HSE06 on r²SCAN+rVV10 geometries gives polar orthorhombic (Pca21) ZrO2 with Mo on 6.25% of the cation sites and compensating vacancies on 3.12% of the cation sites (stress-free, one quasi-random Zr29Mo2O64 cell, uniform polarization reversal through the tetragonal structure) a calculated band gap (at the transition state) of 3.25 eV.